First-principles data

1. Pb4CdSTe4 [R-3m], +1% uniaxial strain along [1-100]: MACE-MPA-0 (machine-learned potential) (remark: without LO-TO splitting) highest optical phonon frequency at Γ 209 cm^-1